First-principles data

r2SCAN+rVV10 gives the band of the Ru-B stretch of B bonded to two Cl and three Ru (mixed with the skeletal bend at B bonded to two Cl and three Ru; one mode per cell) at the reacting site after the step BCl3 → BCl2* + Cl* on bare Ru(0001) surface (supercell cross-section 1.0 nm²) (remark: the product may have lower forms) a mean length of the stretching bonds of 2.186 Å, a Cartesian force constant between the bond's two atoms (along the bond) of 4.1 eV/Å² and a share of the named motion in the band of 57 %.
rev-vdW-DF2 predicts that the band of the symmetric Si-C stretch of CH3 bonded to Si (mixed with the bend of NH bonded to two Si; one mode per cell) at the reacting site after the step N-H* + SiMe3(NMe2) → N-SiMe3* + HNMe2 on NH$_2$-terminated α-cristobalite SiO$_2$(101) (4.9 NH$_2$/nm²) (supercell cross-section 1.6 nm²) (remark: one of several forms of this termination; the product may have lower forms) has a mean length of the stretching bonds of 1.881 Å.